Computed values

* FeNiS2, 2D form: PET-OMat-S (machine-learned potential) (remark: doubtful: the cell and its end members may not have kept one structure) ΔE_mix vs. isostructural 2D FeS and 2D NiS -9.277 meV/atom